Calculated properties

Calculations on the etch step (*O)3SiF + HCl(g) + H2O(g) → (*O)2SiClF + *OH + H2O(g) (HCl breaking the Si-O back bond, with H2O as the proton's relay) on α-cristobalite SiO2(101) at a single-silanol coverage of 4.9 groups/nm² (supercell cross-section 1.63 nm²) with HSE06-D3(BJ)//r²SCAN+rVV10 with a ωB97M-V cluster correction (remark: r2SCAN+rVV10 missed its lab check on barriers) yield a TS energy relative to isolated reactants of 0.60 eV and an E(TS) − E(adsorbed products) of 0.31 eV.
With optB88-vdW//r²SCAN+rVV10, we obtain for the reaction [C4H9O3P]H* + Ru(EtCp)2 → [C4H9O3P]Ru(EtCp)* + EtCpH (Ru(EtCp)2 = bis(ethylcyclopentadienyl)ruthenium) at a full inhibitor layer of butylphosphonic acid (bound by BuPO3H2 + OH* → PC4H10O3* + H2O; 5.4 per nm²), less one molecule per cell, on amorphous Al2O3 with 7.2 OH per nm² (1.11 nm² cell) (remark: not checked against measurements; one patch of a glass that a learned potential made; the reference layer relaxed to a lower form; the slab has a lower form) an ETS relative to the separated reactants of 1.13 eV, a barrier height measured from the adsorbed state of 2.26 eV, an energy change of reaction from isolated reactants to adsorbed products of 0.34 eV and a reaction energy between isolated reactants and isolated products of 1.15 eV.
Calculations on the reaction [C4H10N]* + HfCl4 → Cl* + [C4H10N]HfCl3 at a full inhibitor layer of butylamine (bound by BuNH2 + OH* → C4H10N* + H2O; 4.2 per nm²) on amorphous HfO2 film surface with an areal OH density of 6.7/nm² (simulation cell cross-section 1.19 nm²) with r²SCAN+rVV10 (remark: not checked against measurements; one patch of a glass that a learned potential made) yield an ETS relative to the separated reactants of 0.04 eV, a barrier height measured from the adsorbed state of 0.82 eV, an energy change of reaction from isolated reactants to adsorbed products of -0.32 eV and a reaction energy between isolated reactants and isolated products of 0.33 eV.
Calculations on the reaction MoF5* + H2 → MoHF4* + HF on amorphous Si3N4 slab with NH2 and NH densities of 4.3 and 4.3 nm⁻² bearing the N-MoF5* species left when MoF6 reacts with N-H* and gives off HF (simulation cell cross-section 1.16 nm²) with HSE06-D3(BJ)//r²SCAN+rVV10 with a CCSD(T) cluster correction (remark: not checked against measurements; its edge-sharing tetrahedra may be unusually reactive; one patch of a glass that a learned potential made; the precursor's own reaction is doubtful; the saddle may be that of another motion; the slab has a lower form) yield an ETS relative to the separated reactants of 1.05 eV.